reaction Mo(NH2)Cp2* + H* → Mo(NH2)(Cp)* + CpH* on Mo/N-terminated β-Mo2N(001) by rev-vdW-DF2 (remark: this method puts whole depositions too far uphill; an adsorbate's ring lies on the surface, and has nearly left its metal) => reaction energy with each species adsorbed separately -0.82 eV
amorphous In-Zn mixed oxide with a molar In-to-Zn ratio of 2:1, O atom (bonded to 2 In and 2 Zn at 2.02 to 2.19 Å), defect-free, melt-quenched sample 7 by r2SCAN with semicore states (remark: such values missed their lab check; a learned potential made the glass) => C_Q(¹⁷O) -1.89 MHz
polar orthorhombic HfO2 (space group 29) with cation-site Gd at 12.5% and compensating O vacancies on 3.12% of the O sublattice, lattice-matched to the polar phase's (001) plane under -2% biaxial strain, own minimum-energy orientation, cation disorder from a single Hf28Gd4O62 SQS by HSE06 on r2SCAN+rVV10 geometries (remark: not checked against measurements; 4f levels left out) => theoretical band gap (counting any defect levels) 5.40 eV
titanium carbide (TiC) in Fm-3m, Ge at the Ti position by optB86b-vdW on r2SCAN geometries (remark: not checked against measurements) => defect formation energy of dissolved Ge, chemical potentials fixed by bulk Ge and bulk Ti 6.11 eV
α-Al2O3 in R-3c, Se on O's site, charge +1, spin 1/2, about C2 symmetry, nucleus: Al with 5 O at 1.75 to 2.11 Å and 1 Se at 2.18 Å, 2.18 Å from the atom with the most spin, mean of 2 alike by DD-PBE0 on HSE06 geometries (remark: this charge is never the stable one; the isotropic part lacks core polarization) => ²⁷Al Fermi contact coupling A_iso -16.7 MHz, axial part b of the aluminum-27 hyperfine interaction (A∥ = A_iso + 2b) 0.18 MHz
clean hexagonal La2O3(0001) slab, ordered monolayer of the alcohol C4H10O (R-OH → RO* + H*, R = butyl, H* on a surface anion), 4.99 molecules per square nanometre, with 2 in the computational cell by rev-vdW-DF2 (remark: this kind of calculation missed its lab check; such changes were mostly too negative; includes a rearrangement of the surface) => work function change upon coating (vacuum level shift, no band bending) -0.90 eV
ligand redistribution CoCl2(g) + Al(C2H5)3(g) → Co(C2H5)Cl(g) + Al(C2H5)2Cl(g) by collision-limit rate theory on ωB97M-V//ωB97X-D3(BJ) (remark: not checked against measurements; no saddle was found, and the real rate may be far lower; one step's saddle wasn't found in DFT; the pair may be trapped as a complex) => log10 of an upper limit on the rate constant (cm³ molecule⁻¹ s⁻¹) at 100 °C in the high-pressure limit -9.6, log10 of an upper limit on the rate constant (cm³ molecule⁻¹ s⁻¹) at 200 °C in the high-pressure limit -9.5, log10 of an upper limit on the rate constant (cm³ molecule⁻¹ s⁻¹) at 300 °C in the high-pressure limit -9.5, log10 of an upper limit on the rate constant (cm³ molecule⁻¹ s⁻¹) at 400 °C in the high-pressure limit -9.4
BAs (F-43m) with a substitutional carbon concentration of 2.3×10²¹ cm⁻³ (6.25% of the arsenic sublattice), neutral dopants arranged periodically, fixed undoped r2SCAN cell, without spin-orbit interaction by DFT (r2SCAN) (remark: not checked against measurements) => dopant scattering strength for holes 0.52 eV from the band edge at scattering vector 0.93 Å⁻¹, as rms matrix element times cell volume 27 eV Å³
a 3-atom Co cluster on Si(100)-(2×1), with one OH and one H on each dimer, and every OH on the same side of the row, lowest form found, including any reaction with the surface by DFT (PBEsol) (remark: the same calculation in r2SCAN+rVV10 missed its lab check; an atom lies within the surface; may include a change of the surface itself; the lowest form lies wholly beneath the top layer; it reacts with the surface, and a lower structure may well be missing) => island binding energy per atom with respect to well-separated adatoms (> 0 if bound) -0.13 eV
vanadium nitride (VN) in P-6m2, Cl trapped at a vacancy of V, Cl adjacent to 6 N and 3 V, including the cost of creating the V vacancy, relative to gas-phase Cl2 and pure vanadium by DFT (r2SCAN) (remark: not checked against measurements) => energy of solution ΔE_sol (ZPE not included) 9.64 eV, zero-point-corrected energy of solution ΔE_sol 9.67 eV
Si2H6(ad) → 2 SiH3(ad) on Si-terminated NbSi2(10-12), precovered with 6.5 Br per nm², surface cell area 1.53 nm² by harmonic transition-state theory on rev-vdW-DF2 (remark: this method missed its lab check on clean surfaces' barriers; the surface itself rearranges; an adsorbed state may be short-lived; the layer rearranges into a higher form than its reference, and a lower one may exist; only an estimate, as no saddle converged) => log10 k_fwd (s⁻¹) at 200 °C -6.0, log10 k_fwd (s⁻¹) at 300 °C -3.2, log10 k_fwd (s⁻¹) at 400 °C -1.2
SiMe3(NMe2) adsorbed on hydroxylated monoclinic ZrO2(001), with 7.5 bridging OH per nm², coverage 0.93 per nm², intact by r2SCAN+rVV10 => surface distortion energy 0.16 eV, E_def(adsorbate) 0.04 eV, ΔE_int of the deformed adsorbate and slab -1.14 eV, change in nonlocal dispersion energy on adsorption -0.48 eV
amorphous SiOCN with 11% H (modelled as Si40O40N18C10H14), reaction Si-C + HBr → Si-Br + H-C of one molecule with one Si-C bond, at one 1.98 Å bond picked for a low transition state and for a low product, with the attacked Si bonded to 2 O, 1 N and 1 C, and the leaving C to 2 H and 2 Si at angles of 97°, 109° and 140° to the bond, in the product by r2SCAN+rVV10 (remark: the glass is a bond-switching model) => Bader atomic charge Q of the attacked silicon centre 3.10 e, net Bader charge on the departing C -0.79 e, Bader charge q of the Br from the incoming molecule -0.69 e, Bader charge q(H) of the transferred atom 0.05 e
β-Si3N4(0001) with 6.0 NH2/nm² and 6.0 NH/nm², band of the symmetric Si-C stretch of CH3 bonded to Si (mixed with the Si-N stretch of N bonded to two C and Si; one mode per cell) at the reacting site after the step N-H* + SiMe2(NMe2)2 → N-SiMe2(NMe2)* + HNMe2, cell area 1.5 nm² by r2SCAN+rVV10 (remark: the product may have lower forms) => weight of the assigned motion in the band 30 %
isolated Ag adatom on monolayer MoS2 under 1.5% biaxial tensile strain by rev-vdW-DF2 (remark: the same calculation in r2SCAN+rVV10 missed its lab check on barriers) => hopping diffusion barrier E_hop along the lowest-barrier direction 0.059 eV
ordered Ga0.5Al0.5Sb in P-4m2, interstitial As atom, ordered alloy, elemental reference states for all atomic chemical potentials by hybrid DFT (HSE06) (remark: a lower state may be missing; not checked against measurements) => formation energy (EF = Eg/2) 2.55 eV, energetically most favorable charge state, Fermi level halfway between VBM and CBM -1 e, defect formation energy at the valence band maximum (q = +1) 2.04 eV, defect formation energy at the valence band maximum (q = -1) 3.09 eV
Al2O3/cation-terminated In0.5Ga0.5As(001), O atom (bonded to 1 Al at 1.81 Å, 1 Ga at 1.97 Å and 1 In at 2.15 Å; 5.0 Å from the defect's centre; 0.2 Å into the amorphous Al2O3 from the interface) at an O vacancy (charge +2; at the interface) in a stack by r2SCAN ΔSCF on HSE06 geometries (remark: atoms' shifts narrowly missed their lab check; one small model of the interface; the alloy is an ordered stand-in; not converged with the cell's size) => XPS binding-energy shift of O 1s from the same atom's defect-free value 1.32 eV
monoclinic hafnia in P2_1/c, Y at the Hf position neighboring an interstitial Cu atom, charge +1, spin 1/2, about C1 symmetry, nucleus: Hf with 7 O at 2.05 to 2.23 Å and 1 Cu at 2.55 Å, 2.55 Å from the atom with the most spin by r2SCAN on HSE06 geometries => Voronoi spin population of the atom -0.006 electrons
rutile germania in P4_2/mnm, As at the Ge position neighboring As at the Ge position, charge +1, spin 1/2, about C2v symmetry, nucleus: As with 6 O at 1.88 to 2.01 Å, part of the defect and with the most spin by DD-PBE0 on HSE06 geometries (remark: this charge is never the stable one; the isotropic part lacks core polarization) => A_iso(⁷⁵As) 7864 MHz, axial component T of the As-75 hyperfine tensor (A∥ = a_iso + 2T) 4.35 MHz
InGaZnO4 (amorphous), reaction Ga-O + H2O → Ga-OH + H-O of one molecule with one Ga-O bond, local environment of one typical 1.84 Å bond: 4 O around the attacked Ga, 2 Ga and 1 Zn around the leaving O, whose remaining bonds make 115° and 122° with that bond by PBE0-D3(BJ) on r2SCAN+rVV10 geometries (remark: not checked against measurements; a learned potential made the glass; other bonds change too; the search is unsure in glasses with a metal) => relative energy ΔE of the reactant complex (free gas + empty glass = 0) 0.49 eV
P_C–H complex near the SiO2/4H-SiC(11-20) interface, Δz = 2.1 Å into 4H-SiC from interface 1 by hybrid DFT (HSE06) (remark: one site in one model; its depth differs with its charge) => spin-only total magnetic moment of the supercell, charge state +1 1 Bohr magnetons, largest Hirshfeld atomic magnetic moment, on C, in charge state +1 0.54 Bohr magnetons
Ga_Mg-doped MgZnO2 (Pmc21) at 6.25% site fraction, 1.3×10²¹ Ga/cm³, long-range-ordered alloy, regularly spaced neutral dopants, constrained to the pristine r2SCAN cell, no SO coupling by DFT (r2SCAN) (remark: the same calculation in HSE06 missed its lab check) => ΔEBM (pristine host, rigid-band model, equal electron density) 1.109 eV, optical mass m_opt of the unperturbed host bands filled to the same electron concentration 0.506 mₑ, bare plasma frequency ωp of the pristine host under rigid-band n-type doping to the same carrier density 1.90 eV
amorphous SiBCN with 8 at.% H (Si28B24N54C8H10 model), one Xe atom, at one cell's bottleneck, in a ring of 5 Si, 4 B, 1 C and 8 N atoms, centred 1.65 Å from the nearest atom of the undisturbed glass, closest contact Xe to H 2.00 Å, at the transition state by r2SCAN+rVV10 (remark: the glass is a bond-switching model) => harmonic wavenumber ν̃ of the highest-frequency guest mode in a rigid glass matrix 170 cm^-1, 2nd highest harmonic vibrational wavenumber of the guest in the rigid glass 90 cm^-1
reaction OH* → H* + O* on Ru/Si-terminated CsCl-type RuSi(110) precovered with 13.4 O per nm², surface cell area 0.97 nm² by r2SCAN+rVV10//rev-vdW-DF2 (remark: the same calculation in rev-vdW-DF2 missed its lab check on clean surfaces' barriers; the layer has a lower arrangement that the search missed; the barrier may be too high, as the path starts above the reactants' lowest state; the surface itself rearranges; counts from the reactant's rearranged layer; the top may be too high, as its layer is in a higher form than the reactant's; may include a further rebuilding of the surface) => transition-state destabilization relative to the clean surface, both energies referenced to the gas (positive = less stable) 0.28 eV
Si3N4/Al0.25Ga0.75N stack with interfaces on the polar Al0.25Ga0.75N faces, Ga atom (bonded to 1 H at 1.92 Å and 4 N at 1.96 to 2.02 Å; bonded to the added H; 5.8 Å into the Al0.25Ga0.75N from the interface at the metal face (0001) of Al0.25Ga0.75N) at interstitial H (charge -1; 5.1 Å into the Al0.25Ga0.75N from the interface at the metal face (0001) of Al0.25Ga0.75N) in a stack by HSE06 ΔSCF (remark: atoms' shifts narrowly missed their lab check; one small model of the interface) => XPS binding-energy shift of Ga 2p from the same atom's defect-free value -0.67 eV
pristine wurtzite ZnO(10-10), surface Zn atom (bonded to 2 O, and to 2 Cl of the adsorbate; 1.3 Å above the adsorbate-free surface's top heavy atom) beside the adsorbed product of the step TiCl3* → TiCl2* + Cl* (earlier: TiCl4 dissociates at its bond to Cl), 0.75 nm⁻² coverage by r2SCAN ΔSCF on r2SCAN+rVV10 geometries (remark: its lab check passed, but had no case like this; its calibration, in a metal, may not carry over; the product may have lower forms) => Zn 2p3/2 binding energy (referenced to the vacuum level of the adsorbate-free surface, calibrated to one measured line) 1027.82 eV
the aqueous reaction HF + Si(SiH3)3(NHSiH3) → SiF(SiH3)3 + SiH3(NH2), undissociated molecules at 1 mol/L in pure water, no explicit solvent by r2SCAN-D4/SMD//B3LYP-D4 (remark: checked against only a few measurements; the continuum hydrates HF too weakly) => reaction Gibbs energy ΔrG at 25 °C -61.4 kJ mol⁻¹
beta-gallium(III) oxide, Be at the Ga position neighboring Ge at the Ga position, ground-state structure at each charge state q by hybrid DFT (HSE06) (remark: the supercell may bias an open shell's anisotropy; not checked against measurements) => Fermi level above EV at which the stable charge state changes between +1 and 0, for a hydrostatic volume change of -1.5% 0.836 eV, Fermi level above EV at which the stable charge state changes between +1 and 0, for a hydrostatic volume change of +1.5% 0.877 eV, (+1/0) charge transition level above the VBM at -2% biaxial strain in the (001) plane 0.900 eV, (+1/0) charge transition level above the VBM at +2% biaxial strain in the (001) plane 0.723 eV, ε(+1/0) − E_VBM under [100] uniaxial stress at -1% strain 0.869 eV, ε(+1/0) − E_VBM under [100] uniaxial stress at +1% strain 0.841 eV
the gas-phase protolysis YCl3 + (CH3)2NNH2 → Y(CH3N(CH3)NH)Cl2 + HCl by PW6B95-D3(BJ)//ωB97X-D3(BJ) (remark: the same calculation in ωB97M-V missed its lab check on transition metals' reaction enthalpies) => reaction enthalpy ΔHr (298 K) 39.6 kJ mol⁻¹
rhodium silicide (RhSi) in Pnma, Pt diffusion via vacancies, Si-substitutional, in a pair with V_Si, axes chosen so that c > a > b by DFT (r2SCAN) => q_Bader(Pt) at the transition state -0.84 e, magnetic moment of Pt at the transition state 0 Bohr magnetons, relaxation volume at the saddle point 4.3 Å^3, nearest platinum-silicon distance at the transition state 2.25 Å, nearest platinum-rhodium distance at the transition state 2.57 Å
B1 magnesium oxide, Al at the Mg position neighboring a Mg vacancy, charge 0, spin 1/2, about Cs symmetry, nucleus: Mg with 6 O at 2.03 to 2.15 Å, 2.15 Å from the atom with the most spin, mean of 2 alike by PBEsol on HSE06 geometries (remark: HSE06, which gave the structure, may spread the hole too far; its structure isn't quite that of the measured centre; the isotropic part lacks core polarization) => isotropic hyperfine constant a(²⁵Mg) 1.90 MHz, anisotropic ²⁵Mg hyperfine coupling constant b (A∥ = a + 2b) -0.11 MHz
Ge(111) terminated with 1 ML H (one per top Ge atom) and carrying an extra 9.6 H/nm², reaction 1/2 H2(g) → H(surface), 1.25 nm² surface cell by rev-vdW-DF2//r2SCAN+rVV10 (remark: r2SCAN+rVV10 missed its lab check on metals; a rebuilt layer, which a real surface needn't reach) => average reaction energy from zero to this coverage 0.23 eV, mean reaction energy between 6.4 nm⁻² and this coverage 0.22 eV